| compound | symmetry | case | theory | remark | result |
|---|---|---|---|---|---|
| diamond cubic silicon | Fd-3m | B–Si defect pair (B_{Si}–Si_{i}), μ_tot(q = 0) = 1 μB, μ_tot(q = -1) = 0 μB | HSE | one charge is never the lowest (negative U); such energies were too low in their lab check | classical (Franck-Condon) emission energy for radiative electron capture at charge 0 0.11 eV; vertical optical transition energy for electron ionization at q = -1 0.60 eV; vertical emission energy for radiative hole capture at charge state -1 0.54 eV; vertical photoionization energy for hole emission from charge state 0 1.03 eV |
| β-ZrF4 (100) surface | - | reaction Zr(OH)4* → Zr vacancy + Zr(OH)4(g) at a top Zr atom (originally bonded to 6 F), 1.54 nm² surface cell | ωB97M-V//r²SCAN+rVV10 | not checked against measurements | desorption energy of the volatile etch product 4.36 eV |
| displacement of 2 H2O from aqueous [In(H2O)6]³⁺ by one C5H8NO2⁻ anion to form [In(C5H8NO2)(H2O)4]²⁺ | - | ligand, in any protonation state: L-prolinate | r²SCAN-D4/SMD//B3LYP-D4 with 12 explicit outer waters | the same calculation in ωB97M-V/SMD missed its lab check; the method's mean absolute error on like measurements is 2.9 log units | log K for binding at 25 °C 9.5 |
| InGaZnO4 (R3m) with Ge on 11.1% of the Zn sites (1.4×10²¹ cm⁻³) | - | crystal with Ga and Zn in separate layers, periodic array of neutral dopants, at the undoped r2SCAN lattice, site symmetry m, no spin-orbit coupling | r²SCAN | not checked against measurements | carrier group velocity at the Fermi surface divided by that of the pristine host band, corrected for the array's zone folding 1.05; spectral weight of the unfolded band at the Fermi surface 93 %; projection of the band onto Ge atoms at the Fermi surface 2.8 %; site-projected band weight at the Fermi surface (replaced atom, before doping) 1.1 % |
| amorphous Ga-Zn-O with Ga:Zn = 1:2 | - | O atom (bonded to 1 Ga and 2 Zn at 1.88 to 1.91 Å), no defects, quench #5 | HSE06 on r²SCAN geometries | such values missed their lab check; a learned potential made the glass | nuclear quadrupole coupling constant C_Q of ¹⁷O 5.09 MHz |
| amorphous phase of In-Ga-Zn-O with 4:1:1 cation stoichiometry | - | Ga atom (bonded to 4 O; 3.53 Å from the defect) at interstitial H (charge -1; as H on metal; nearest metals In at 1.9 Å, In at 2.0 Å, In at 2.7 Å, In at 2.9 Å and In at 3.5 Å) | LAK on r²SCAN geometries | such values missed their lab check; a learned potential made the glass; usually not the lowest form at this charge | ⁷¹Ga quadrupolar coupling constant C_Q 9.8 MHz |
| reaction Rh(C2H4)2(acac)* → Rh(C2H4)(acac)* + C2H4* on Rh(111) precovered with 5.1 C2H5 per nm² | - | 1.57 nm² cell, acac: acetylacetonate | RPBE//rev-vdW-DF2 | the barrier may be too high, as the path starts above the reactants' lowest state; no saddle, and the path may rise further | energy of the highest point on the proposed path relative to the gas-phase reactant 3.00 eV |
| Ru(0001), with a full layer of H in fcc hollows | - | surface Ru atom (bonded to 3 H and 9 Ru, and to C of the adsorbate; 0.4 Å above the adsorbate-free surface's top heavy atom) beside intact adsorbed CF2, coverage 0.99 per nm² | r²SCAN ΔSCF on r²SCAN+rVV10 geometries | its lab check passed, but had no case like this; at best metastable, as a reacted form is lower; a bond of the surface opens | Ru 3d5/2 core-level binding energy (CLBE, Fermi-level reference, aligned to one measured peak) 280.10 eV; Ru 3d5/2 relative binding energy (substrate line set to zero) 0.11 eV; Ru 3d5/2 core-level shift excluding final-state screening, relative to the same line of the substrate -0.14 eV; final-state term of ΔEB(Ru 3d5/2) relative to the substrate peak 0.25 eV |
| (110)-oriented InP with a clean surface | - | etch step *InCl + Cl2(g) → *InCl-Cl + Cl (on 1 P), where Cl is shared with In (Cl2 splitting its Cl-Cl bond; once the site has reacted with 1 Cl2), 1.47 nm² surface cell | r²SCAN+rVV10 | - | ΔZPE of adsorption before reaction 0.03 eV; ΔZPE of reaction (separated reactants → product) 0.02 eV |
| zinc-blende gallium arsenide | - | Y substituting for Ga, energetically preferred configuration in each charge state | r²SCAN | - | isotropic elastic dipole in charge state 0 (positive for lattice expansion) 9.5 eV |
| gaseous LaCl3(NMe3) | - | name: trichloro(trimethylamine)lanthanum | B2GP-PLYP-D3(BJ)//ωB97X-D3(BJ) | not checked against measurements | vertical ionization potential 10.62 eV; adiabatic ionisation potential (AIP) for forming the cation as weakly bound fragments 8.67 eV; adiabatic electron affinity 0.50 eV; anion vertical electron detachment energy (VEDE) 1.16 eV |
| BCl3 adsorption on GaN(10-10) bearing Ga–OH and N–H terminations, one per top atom | - | coverage 1.01 per nm², reacted: split into BOHCl2 (with OH from the surface, unbound) and Cl (on Ga), 1 B-Cl bond opened | HSE06-D3//r²SCAN+rVV10 | not checked against measurements; other products may be lower | reactive chemisorption energy, gas-phase reference (negative = exothermic) -2.03 eV |
| gallium antimonide | F-43m | Ga vacancy at the Sb core of the 30° Shockley partial, Burgers vector 1/6⟨112⟩, line along ⟨110⟩, glide plane (111), core structure: glide set, with its core atoms paired along the line, one defect per 17.3 Å of line | r²SCAN | this method missed its lab check in Si; includes the potential of a charged line, which depends on the cell | binding energy to the dislocation (positive = attractive) at a Fermi level 0.09 eV above the VBM 0.98 eV; binding energy to the dislocation (positive = attractive) at a Fermi level 0.36 eV above the VBM 0.84 eV |
| amorphous phase of In-Ga-Zn-O with 2:3:1 cation stoichiometry | - | O atom (of a hydroxyl; neighbours Ga at 2.03 Å (which has 5 O), Ga at 2.05 Å (6 O), Ga at 2.28 Å (6 O); H at 0.978 Å; 0.98 Å from the defect) at interstitial H (charge +1; as a hydroxyl; nearest metals Ga at 2.4 Å, Ga at 2.5 Å, In at 2.7 Å, Ga at 2.9 Å and Ga at 3.0 Å) | r²SCAN with half a core hole | such values missed their lab check; a learned potential made the glass | chemical shift of the O K absorption edge onset vs. the same atom with the defect absent 1.99 eV; O K-edge XAS centroid shift vs. the same atom in the defect-free structure 0.89 eV |
| surface reaction MoNBr3(ads) → MoBr3(ads) + N(ads) on the Mo/N termination of β-Mo2N(001) | - | - | optB88-vdW//rev-vdW-DF2 | the same calculation in rev-vdW-DF2 missed its lab check; the barrier may be far too high, as the path may not begin at the reactant's lowest pose; a reactant or product has no intact minimum; further bonds break past the saddle | energy barrier for the surface reaction from the adsorbed initial state 1.27 eV |
| a-InGaZnO4 (low density, 4.75 g/cc) | - | Zn atom (bonded to 4 O; 3.18 Å from the defect) at an O vacancy (charge +2; the missing O was bonded to 1 In and 3 Zn; nearest metals Zn at 2.0 Å, Zn at 2.5 Å, In at 2.5 Å, Zn at 2.9 Å and Zn at 3.2 Å) | LAK on r²SCAN geometries | such values missed their lab check; a learned potential made the glass | ⁶⁷Zn quadrupolar coupling constant C_Q 38.4 MHz |